According to DFT (PBEsol), HfNbO4 (I-4m2) (at 4 GPa) has a DOS within ~0.2 eV of EF of 0.745 states/eV per atom, an intraband plasma frequency ωp (isotropic average) of 2.282 eV, an in-plane Drude plasma frequency of 2.707 eV, a Drude plasma energy ħω_p along the c axis of 0.984 eV, a direction-averaged ρλ of 17.07 10⁻¹⁶ Ω m² and a ρ0λ within the basal plane of 12.47 10⁻¹⁶ Ω m².
According to HSEsol, TaCuGeSi (P4/nmm, tetragonal) has a DOS within ~0.2 eV of EF of 0.182 states/eV per atom.
According to SOGGA, MoCoP (P-62m, hexagonal) has a DOS within ~0.2 eV of EF of 0.717 states/eV per atom.
According to DFT (LDA), VS (Pnma) (+1.5% shear strain between [001] and [100]) has a DOS within ~0.2 eV of EF of 0.887 states/eV per atom, a strain energy of 1.490 meV per atom and a shear stress τ of 2.485 GPa.
According to rSCAN, CaZnAg4 (F-43m, cubic) (fixed CaMgAg4 cell) has a DOS within ~0.2 eV of EF of 0.466 states/eV per atom.
According to r2SCAN+D3(BJ)-ATM, HfNb2Si2C5 (P3m1, trigonal) has a DOS within ~0.2 eV of EF of 0.330 states/eV per atom.
According to hybrid DFT (HSE06), ScSi2 (P6/mmm, hexagonal) has a DOS within ~0.2 eV of EF of 0.523 states/eV per atom and a Fermi velocity averaged over the Fermi surface of 7.212 10⁵ m/s.
At the DFT (PBEsol) level, Mn3Pb (Pm-3m, cubic) (remark: not the ground state) shows a DOS within ~0.2 eV of EF of 1.332 states/eV per atom, a Fermi velocity averaged over the Fermi surface of 1.524 10⁵ m/s, a spin polarisation near the Fermi level of -48.90 %, an arithmetic mean of the Voigt and Reuss shear moduli of 44.99 GPa, an E_VRH of 119.2 GPa and a c11 of 130.3 GPa.